First-principles data

G0W0 from HSE06 run on wurtzite MgTe (P63mc) finished: min. E_g^dir (G0W0, HSE06 start) = 4.21 eV, minimum direct gap minus fundamental gap (G0W0 on HSE06) = 0.00 eV; vs expt.: band gap = 3.49 eV (β, wurtzite, direct)
G0W0 from HSE06 run on K3P (P63/mmc), start: HSE06 finished: min. E_g^dir (G0W0, HSE06 start) = 1.30 eV, minimum direct gap minus fundamental gap (G0W0 on HSE06) = 0.05 eV
G0W0 from HSE06 run on KCaBi (P4/nmm), start: HSE06 finished: min. E_g^dir (G0W0, HSE06 start) = 2.11 eV, minimum direct gap minus fundamental gap (G0W0 on HSE06) = 0.13 eV
G0W0 from HSE06 run on cubic K2SiH6 (Fm-3m), start: HSE06 finished: min. E_g^dir (G0W0, HSE06 start) = 5.50 eV, minimum direct gap minus fundamental gap (G0W0 on HSE06) = 0.45 eV
G0W0 from HSE06 run on Ta2O3Cl3 (P4/mmm), start: HSE06 finished: min. E_g^dir (G0W0, HSE06 start) = 3.02 eV, minimum direct gap minus fundamental gap (G0W0 on HSE06) = 0.08 eV
G0W0 from HSE06 run on Cs3SbS2F4 (P1), start: HSE06 finished: min. E_g^dir (G0W0, HSE06 start) = 4.25 eV, minimum direct gap minus fundamental gap (G0W0 on HSE06) = 0.00 eV
G0W0 from HSE06 run on Ca3SbCl3 (Pm-3m) finished: min. E_g^dir (G0W0, HSE06 start) = 3.99 eV, minimum direct gap minus fundamental gap (G0W0 on HSE06) = 0.00 eV
G0W0 from HSE06 run on LaCrO4F (Pnma), start: HSE06 finished: min. E_g^dir (G0W0, HSE06 start) = 5.36 eV, minimum direct gap minus fundamental gap (G0W0 on HSE06) = 0.03 eV
G0W0 from HSE06 run on KBiClF7 (C2/m), start: HSE06 finished: min. E_g^dir (G0W0, HSE06 start) = 6.80 eV, minimum direct gap minus fundamental gap (G0W0 on HSE06) = 0.00 eV
G0W0 from HSE06 run on Ba8(O2)9 (Fmmm), start: HSE06 finished: min. E_g^dir (G0W0, HSE06 start) = 1.77 eV, minimum direct gap minus fundamental gap (G0W0 on HSE06) = 0.00 eV
G0W0 from HSE06 run on CsKSn2O3 (R32), start: HSE06 finished: min. E_g^dir (G0W0, HSE06 start) = 2.83 eV, minimum direct gap minus fundamental gap (G0W0 on HSE06) = 0.04 eV
G0W0 from HSE06 run on disodium oxide (P4/nmm), start: HSE06 finished: min. E_g^dir (G0W0, HSE06 start) = 4.85 eV, minimum direct gap minus fundamental gap (G0W0 on HSE06) = 0.00 eV
G0W0 from HSE06 run on K9(CN2)4(N3) (P-1), start: HSE06 finished: min. E_g^dir (G0W0, HSE06 start) = 5.88 eV, minimum direct gap minus fundamental gap (G0W0 on HSE06) = 0.10 eV
G0W0 from HSE06 run on Ca3AsBr3 (Pm-3m) finished: min. E_g^dir (G0W0, HSE06 start) = 3.72 eV, minimum direct gap minus fundamental gap (G0W0 on HSE06) = 0.00 eV
G0W0 from HSE06 run on RbTlTeBr6 (F-43m), start: HSE06 finished: min. E_g^dir (G0W0, HSE06 start) = 3.61 eV, minimum direct gap minus fundamental gap (G0W0 on HSE06) = 0.37 eV
G0W0 from HSE06 run on Rb2Ni3Se4 (Fmmm), start: HSE06 finished: min. E_g^dir (G0W0, HSE06 start) = 2.23 eV, minimum direct gap minus fundamental gap (G0W0 on HSE06) = 0.22 eV